Simulation summary

1. InMnS4Zn (Imma): DFT-r2SCAN per-atom electron population of the occupied In(5p) states 1.6, per-atom electron population of the occupied S(3p) states 4.9, sulfur 3p band centre (filled states only, Fermi level at zero) -3.19 eV
2. C13H9Cl2N5 (P-1): r2SCAN+rVV10 effective hole mass 5° away from the [10−1] direction 4.2 mₑ, hole effective mass at 10° from the b axis 8.7 mₑ, effective hole mass 23° away from the [1−11] direction 24 mₑ
3. K4LaSe8Tb3 (R-3m): r2SCAN+rVV10 shifted to the HSE06 gap ordinary-ray index of refraction at a wavelength of 589 nm 2.49, refractive index for 589 nm light polarised parallel to the c-axis 2.31
4. CrNi4Zn3 (P4/mmm): DFT-r2SCAN modulus of rigidity (G) 73.2 GPa, Young's modulus (Y) 191 GPa, Poisson coefficient 0.31, mass per unit volume 8.63 g/cm3, hydrostatic bulk modulus 164 GPa, A^U 2.8
5. AuCa5 (Pnma): DFT-r2SCAN average partial charge on gold by Bader partitioning -3.41 e
6. B4Ti3W3 (Amm2): DFT-r2SCAN N(E_F) 0.31 per eV per atom
7. Ag2La8Pt (C2/m): DFT-r2SCAN average partial charge on lanthanum by Bader partitioning 0.74 e, average partial charge on platinum by Bader partitioning -2.36 e, average partial charge on silver by Bader partitioning -1.77 e
8. InKSe3Zn (P21/m): r2SCAN+rVV10 Zn–Se nearest-neighbor distance 2.44 Å, In–Se nearest-neighbor distance 2.69 Å, K–Se nearest-neighbor distance 3.30 Å